PBEsol ΔSCF on r2SCAN+rVV10 geometries predicts that a C atom (in C2H3O2; bonded to 2 O and C) of reacted acetic acid (split into C2H3O2 (on Sn) and H (on O)) on pristine (110) facet of rutile-type SnO2 (surface coverage 0.78 nm⁻²) (remark: its lab check passed, but had no case like this; other products may be lower; less sure, as electrons probably drifted into a level that the hole pulls down) has a C 1s binding energy (referenced to the vacuum level of the adsorbate-free surface, calibrated to one measured line) of 294.94 eV.

PBEsol ΔSCF on r2SCAN+rVV10 geometries predicts that a C atom (in CO2; bonded to 2 O, and to Si of the surface) of reacted CO2 (inserted into a surface Si-Si bond) on F/Si(100)-(2×1) (1 ML, one F per dimer atom) (surface coverage 0.85 nm⁻²) (remark: other products may be lower; less sure, as electrons probably drifted into a level that the hole pulls down) has a C 1s binding energy (referenced to the vacuum level of the adsorbate-free surface, calibrated to one measured line) of 293.52 eV.

r2SCAN ΔSCF on r2SCAN+rVV10 geometries gives a C atom (in C9H17N2Zr; bonded to H, 2 C and Zr; one of 5 alike) of the adsorbed product of the step O-H* + ZrCp(NMe2)3 → O-Zr(C5H5)(NMe2)2* + HNMe2 on amorphous Ta2O5 bearing 4.7 OH groups per square nanometer (surface coverage 0.79 nm⁻²) (remark: its lab check passed, but had no case like this; one small patch, and a learned potential made the glass; the surface is metastable, as it has a lower form; the product may have lower forms) a C 1s binding energy (referenced to the vacuum level of the adsorbate-free surface, calibrated to one measured line) of 289.57 eV.

HSE06 ΔSCF on r2SCAN+rVV10 geometries gives a C atom (in C5H8N2; bonded to 2 N, and to O of the surface) of reacted 1,3-dimethylimidazol-2-ylidene (turned into C5H8N2O (with O from the slab, with no bond to the surface)) on bare, unpassivated (111) Cu2O (surface coverage 0.81 nm⁻²) (remark: its lab check passed, but had no case like this; another termination may be more stable; the surface is metastable, as it has a lower form; includes a rearrangement of the slab; other products may be lower; less sure, as electrons probably drifted into a level that the hole pulls down) a C 1s binding energy (referenced to the vacuum level of the adsorbate-free surface, calibrated to one measured line) of 293.95 eV.

PBEsol ΔSCF on r2SCAN+rVV10 geometries gives a C atom (in C4H12N2Sn; bonded to 3 H and N; C-N 1.47 Å; one of 2 alike) of reacted Sn(NMe2)4 (split into C4H12N2Sn (on Al and N), C2H6N (on Al and N) and C2H6N (on Al)) on bare, unpassivated (10-10) AlN (surface coverage 0.59 nm⁻²) (remark: its lab check passed, but had no case like this; other products may be lower) a C 1s binding energy (referenced to the vacuum level of the adsorbate-free surface, calibrated to one measured line) of 290.28 eV.

r2SCAN ΔSCF on r2SCAN+rVV10 geometries predicts that a C atom (bonded to 3 H and C; 2.6 Å above the adsorbate-free surface's top heavy atom; one of 2 alike) of intact adsorbed AlEt3 on β-Si3N4(0001) surface with 6.0 F and 6.0 NH per nm² (surface coverage 0.67 nm⁻²) (remark: its lab check passed, but had no case like this; at best metastable, as a reacted form is lower) has a C 1s binding energy (referenced to the vacuum level of the adsorbate-free surface, calibrated to one measured line) of 289.18 eV.

HSE06 ΔSCF on r2SCAN+rVV10 geometries gives a C atom (in CO; bonded to O, and to Al of the surface) of the adsorbed product of the step CCTBA → CO* + C11H10Co2O5* (CCTBA dissociates at its Co-C bond) on Al2O3(0001) (α phase, clean surface) (surface coverage 0.73 nm⁻²) (remark: its lab check passed, but had no case like this; the product may have lower forms; less sure, as electrons probably drifted into a level that the hole pulls down; functionals disagree widely) a C 1s binding energy (referenced to the vacuum level of the adsorbate-free surface, calibrated to one measured line) of 294.28 eV.

HSE06 ΔSCF on r2SCAN+rVV10 geometries predicts that a C atom (bonded to 2 H, C and Zn) of intact adsorbed ZnEt2 on clean m-ZrO2(-111) (surface coverage 0.75 nm⁻²) (remark: its lab check passed, but had no case like this) has a C 1s binding energy (referenced to the vacuum level of the adsorbate-free surface, calibrated to one measured line) of 288.72 eV.

r2SCAN ΔSCF on r2SCAN+rVV10 geometries predicts that a C atom (in C6H18N3Zr; bonded to 3 H and N; one of 6 alike) of the adsorbed product of the step O-H* + Zr(NMe2)4 → O-Zr(NMe2)3* + HNMe2 on (2×1)-reconstructed Ge(100) surface with one Ge–OH and one Ge–H per dimer, all Ge–OH on the same side of the row (surface coverage 0.78 nm⁻²) (remark: its lab check passed, but had no case like this; the product may have lower forms) has a C 1s binding energy (referenced to the vacuum level of the adsorbate-free surface, calibrated to one measured line) of 290.36 eV.

HSE06 ΔSCF on r2SCAN+rVV10 geometries predicts that a C atom (in C12H29N3Ta; bonded to N and 3 C) of the adsorbed product of the step O-H* + Ta(NtBu)(NEt2)3 → O-Ta(NtBu)(NEt2)2* + HNEt2 on hydroxylated (-111) surface of monoclinic HfO2 with 2.3 terminal and 2.3 bridging OH groups per nm² (surface coverage 0.76 nm⁻²) (remark: its lab check passed, but had no case like this; the product may have lower forms) has a C 1s binding energy (referenced to the vacuum level of the adsorbate-free surface, calibrated to one measured line) of 290.75 eV.

r2SCAN ΔSCF on r2SCAN+rVV10 geometries predicts that a C atom (in C5O5W; bonded to O and W; one of 2 alike) of reacted W(CO)6 (split into C5O5W (on Ta) and CO (on Ta)) on bare Ta(110) (coverage 0.81 per nm²) (remark: its lab check passed, but had no case like this; other products may be lower) has a C 1s BE (vs. E_F, one-point calibration to experiment) of 285.72 eV.

r2SCAN ΔSCF on r2SCAN+rVV10 geometries gives a C atom (in C3H9Pt; bonded to 3 H and Pt; C-Pt 2.13 Å; one of 2 alike) of reacted Pt(MeCp)Me3 (split into C3H9Pt (on Al) and C6H7 (on Al)) on Al(111) (clean surface) (surface coverage 0.91 nm⁻²) (remark: its lab check passed, but had no case like this; other products may be lower) a C 1s BE (vs. E_F, one-point calibration to experiment) of 283.45 eV.

r2SCAN ΔSCF on r2SCAN+rVV10 geometries gives a C atom (in C5H2F6O2; bonded to 3 F and C; one of 2 alike) of reacted hexafluoroacetylacetone (enol) (inserted into a surface Ge-Si bond) on Si0.5Ge0.5(100) passivated with OH on the Si end and H on the Ge end of every dimer, switching sides from one dimer to the next in the row (surface coverage 0.82 nm⁻²) (remark: its lab check passed, but had no case like this; one random arrangement of the alloy; other products may be lower; less sure, as electrons probably drifted into a level that the hole pulls down) a C 1s binding energy (referenced to the vacuum level of the adsorbate-free surface, calibrated to one measured line) of 296.65 eV.

r2SCAN ΔSCF on r2SCAN+rVV10 geometries gives a C atom (in C12H29O4Zr; bonded to H, O and 2 C; C-O 1.40 Å, C-C 1.52 Å; one of 3 alike) of reacted Zr(OiPr)4 (turned into C12H29O4Zr (with H from the slab, on O)) on low-cristobalite SiO2 (101) facet terminated by single silanols at 4.9/nm² (surface coverage 0.61 nm⁻²) (remark: its lab check passed, but had no case like this; other products may be lower) a C 1s binding energy (referenced to the vacuum level of the adsorbate-free surface, calibrated to one measured line) of 291.37 eV.

r2SCAN ΔSCF on r2SCAN+rVV10 geometries gives a C atom (in CH3; bonded to 3 H, and to 3 Co of the surface) of the adsorbed product of the step OMe* → O* + CH3* (earlier: OMe is adsorbed alone) on Co(0001) (clean surface) (surface coverage 1.19 nm⁻²) (remark: the product may have lower forms) a C 1s BE (vs. E_F, one-point calibration to experiment) of 283.55 eV.

r2SCAN ΔSCF on r2SCAN+rVV10 geometries predicts that a C atom (bonded to H, 2 C and Ru; C-C 1.41 to 1.43 Å, C-Ru 2.27 Å; one of 5 alike) of intact adsorbed RuCp2 on Rh(111) (clean surface) (surface coverage 1.01 nm⁻²) (remark: its lab check passed, but had no case like this; partly dissociated, with a bond stretched by over 18%; at best metastable, as a reacted form is lower) has a C 1s BE (vs. E_F, one-point calibration to experiment) of 284.50 eV.

HSE06 ΔSCF on r2SCAN+rVV10 geometries predicts that a C atom (bonded to H and 2 C; one of 4 alike) of intact adsorbed HfCp(NMe2)3 on bare (010) β-Ga2O3 (surface coverage 0.73 nm⁻²) (remark: its lab check passed, but had no case like this; the surface is metastable, as it has a lower form; partly dissociated, with a bond stretched by over 18%; a bond of the surface opens) has a C 1s binding energy (referenced to the vacuum level of the adsorbate-free surface, calibrated to one measured line) of 289.34 eV.

r2SCAN ΔSCF on r2SCAN+rVV10 geometries gives a C atom (bonded to H, 2 C and Mg, and to Ta of the surface; C-C 1.42 to 1.43 Å, C-Mg 2.38 Å, C-surface Ta 2.81 Å) of intact adsorbed MgCp2 on distorted cubic TaN(100) without adsorbates (surface coverage 0.65 nm⁻²) (remark: its lab check passed, but had no case like this; the thin slab distorts; the surface is metastable, as it has a lower form; partly dissociated, with a bond stretched by over 18%; the slab is probably too thin, so it may be 0.4 eV off) a C 1s BE (vs. E_F, one-point calibration to experiment) of 285.15 eV.

RPBE ΔSCF on r2SCAN+rVV10 geometries predicts that a C atom (bonded to H and C, and to Ti of the surface; one of 2 alike) of intact adsorbed C2H2 on bare, unpassivated (100) TiN (surface coverage 0.86 nm⁻²) (remark: its lab check passed, but had no case like this) has a C 1s BE (vs. E_F, one-point calibration to experiment) of 282.35 eV.

PBEsol ΔSCF on r2SCAN+rVV10 geometries gives a C atom (bonded to 3 H and C; 2.8 Å above the adsorbate-free surface's top heavy atom) of intact adsorbed ZnEt2 on W(110) (clean surface) (surface coverage 0.88 nm⁻²) (remark: its lab check passed, but had no case like this; at best metastable, as a reacted form is lower) a C 1s BE (vs. E_F, one-point calibration to experiment) of 284.38 eV.

PBEsol ΔSCF on r2SCAN+rVV10 geometries predicts that a C atom (in C3H7O; bonded to H, O and 2 C) of the adsorbed product of the step Ti(OiPr)4 → Ti(OiPr)3* + OiPr* on clean anatase TiO2(101) (surface coverage 0.86 nm⁻²) (remark: its lab check passed, but had no case like this; the product may have lower forms) has a C 1s binding energy (referenced to the vacuum level of the adsorbate-free surface, calibrated to one measured line) of 291.68 eV.

PBEsol ΔSCF on r2SCAN+rVV10 geometries predicts that a C atom (bonded to 3 H and C; one of 4 alike) of intact adsorbed Hf(NEtMe)4 on bare (010) surface of NiSi (space group Pnma, b < a and b < c) (surface coverage 0.44 nm⁻²) (remark: its lab check passed, but had no case like this; the thin slab distorts; the surface is metastable, as it has a lower form; a charge-transfer final state, so the main line may lie higher) has a C 1s BE (vs. E_F, one-point calibration to experiment) of 285.98 eV.

r2SCAN ΔSCF on r2SCAN+rVV10 geometries predicts that a C atom (bonded to H, 2 C and Zr) of intact adsorbed ZrCp(NMe2)3 on pristine CoSi2(111) terminated by a complete Si–Co–Si triple layer (surface coverage 0.91 nm⁻²) (remark: its lab check passed, but had no case like this; partly dissociated, with a bond stretched by over 18%; a charge-transfer final state, so the main line may lie higher) has a C 1s BE (vs. E_F, one-point calibration to experiment) of 283.91 eV.

PBEsol ΔSCF on r2SCAN+rVV10 geometries predicts that a C atom (in C2H6Ga; bonded to 3 H and Ga; C-Ga 1.97 Å) of the adsorbed product of the step O-H* + GaMe3 → O-GaMe2* + CH4 on hydroxylated bixbyite In2O3(111) surface with 3.4 bridging OH groups per nm² (surface coverage 0.56 nm⁻²) (remark: its lab check passed, but had no case like this; the product may have lower forms) has a C 1s binding energy (referenced to the vacuum level of the adsorbate-free surface, calibrated to one measured line) of 288.32 eV.